Simulation summary

compound, system, theory, remark, "barrier to passage of the molecule through the surface layer, measured from the gas phase [eV]"
Si2H6 adsorbed on Si-terminated C54-TiSi2(111) precovered with 3.9 (Cp) per nm², 1.82 nm² cell, RPBE//rev-vdW-DF2, "the layer has a lower arrangement that the search missed; a rough estimate, and no saddle", 1.96
H2 on the (111) surface of rhodium precovered with 11.9 fluorine atoms per nm², 1.01 nm² cell, rev-vdW-DF2, "a rough estimate, and no saddle", 0.21